Simulation summary

| compound | symmetry | method | remark | excess enthalpy over a mechanical mixture of C2/m Cd5STe4 and C2/m Cd5SSe4 [meV atom⁻¹] |
|---|---|---|---|---|
| Cd5STe2Se2 | #8 | r2SCAN | doubtful: the cell and its end members may not have kept one structure | 11.12 |